Computed values

compound & symmetry & system & expt. & theory & remark & result \\
\hline
tetragonal ZrTiPdIn(110) surface & P4mm & film 10.6 angstroms in thickness & - & HSE06 hybrid DFT & doubtful: it includes the strain energy of another functional's geometry & specific surface energy 1.36 J/m^2 \\
orthorhombic TlHgCl$_3$(001) surface & Pnma & film 13.9 angstroms in thickness & - & HISS & - & electron affinity (EA) 3.03 eV \\
CaZn2GaAl & I-4m2 & (100) surface, 4.1 Å film & - & r2SCAN meta-GGA & - & DOS near E$_F$ (about ±0.2 eV) 0.624 states/eV per atom \\
hexagonal Ta$_4$SnC$_2$P(11$\bar{2}$0) surface & P$\bar{6}$m2 & film 4.9 angstroms in thickness & - & HSE06 hybrid DFT & - & electron work function 3.85 eV \\
orthorhombic Au$_2$Al(001) surface & Pnma & film 13.3 angstroms in thickness & - & HSE06 hybrid DFT & - & electron work function 4.81 eV \\
LiNbO3-type ZnSnO3 & R3c & Hf substituting for Sn, 1 in 8 & - & HSE06 hybrid DFT & doubtful: it includes the strain energy of another functional's geometry & substitution energy E$_{sub}$ -5.70 eV \\
rhombohedral K$_2$PbCr$_2$O$_8$ & R$\bar{3}$m & neutral oxygen vacancy (V$_{\mathrm{O}}$) (site 2 of 2), 26-atom simulation cell & - & GGA-PBEsol & - & net magnetic moment of the simulation cell (spin only) 1.993 Bohr magnetons; highest spin moment of any atom 1.036 Bohr magnetons \\
hexagonal UPdIn & P$\bar{6}$2m & - & - & GGA-PBEsol & - & volume per atom 20.8 Å³ per atom \\
rhombohedral Mg$_3$Ga(10$\bar{1}$1) surface & R$\bar{3}$m & film 10.4 angstroms in thickness & - & r2SCAN+D3(BJ)-ATM+SOC & doubtful: the cells may differ in a second way, such as a distortion that only some of them made, so their differences needn't come from the stated change & electron work function 3.74 eV \\
beta-As2Te3 & R-3m & sheet, 2 layers & bulk As2Te3 (monoclinic, C2/m): band gap 1.0 eV (0 K) & r2SCAN+D3(BJ) & - & calculated minimum direct band gap 0.675 eV \\
orthorhombic Y$_3$InS(100) surface & Cmcm & film 7.8 angstroms in thickness & - & HSE06 hybrid DFT & - & calculated band gap 0.00 eV \\
monoclinic Ba$_2$GeTe$_5$ & Cm & neutral tellurium self-interstitial (Te$_{\mathrm{i}}$), 32-atom supercell, referenced to the pure elements & - & SevenNet-0 (machine-learned potential) & - & formation energy E$_f$ 0.57 eV \\
tetragonal TiCo$_2$Al$_3$(110) surface & P4/mmm & film 6.0 angstroms in thickness & - & GGA-PBEsol & - & calculated band gap 0.00 eV \\
hexagonal TaCo(10$\bar{1}$0) surface & P6$_3$/mmc & film 8.6 angstroms in thickness & - & GGA-PBEsol & - & DOS near E$_F$ (about ±0.2 eV) 1.225 states/eV per atom \\
trigonal ZrTiWTe$_6$ & P312 & - & - & DFT-LDA & - & ΔH$_f$ -0.49 eV per atom \\
tetragonal Au$_8$Sn(001) surface & I4/mmm & film 6.1 angstroms in thickness & - & HSE12 & doubtful: it includes the strain energy of another functional's geometry & specific surface energy 0.89 J/m^2 \\
orthorhombic Cu$_3$GeO$_4$ & Pmn2$_1$ & - & - & HSE12 & doubtful & calculated band gap 0.98 eV \\
trigonal SrAlSi$_2$ & P$\bar{3}$m1 & tin-on-aluminum substitution (Sn$_{\mathrm{Al}}$), 5.56% Sn substitution & - & r2SCAN meta-GGA & - & lattice parameter a 4.129 angstrom; c-axis length 12.45 angstrom; ⟨d$_{NN}$⟩ (dopant site, 4-fold coordination) 2.617 angstrom; change in average atomic volume 0.403 % \\
tetragonal Nb$_5$Fe & P4/mmm & - & - & r2SCAN meta-GGA & - & volume per atom 16.9 Å³ per atom \\
monoclinic Ti$_6$C$_5$ & C2/m & - & - & GGA-PBEsol & - & ΔH$_f$ -0.94 eV per atom \\
monoclinic ordered Sn$_{1.5}$Si$_{1.5}$N$_4$ & Pm & - & - & r2SCAN meta-GGA & - & volume per atom 13.3 Å³ per atom \\
hexagonal KHBr$_2$(11$\bar{2}$0) surface & P6$_3$/mmc & film 12.8 angstroms in thickness & - & r2SCAN+rVV10 & - & electron affinity (EA) 1.43 eV \\
cubic La$_3$Sb & Pm$\bar{3}$m & germanium-on-antimony substitution (Ge$_{\mathrm{Sb}}$), 1 of 8 replaced & - & r2SCAN meta-GGA & - & substitution energy E$_{sub}$ 1.13 eV \\
monoclinic Tl$_2$Cu$_2$HfS$_4$(010) surface & C2/m & film 7.4 angstroms in thickness & - & N12 & - & IP 4.85 eV \\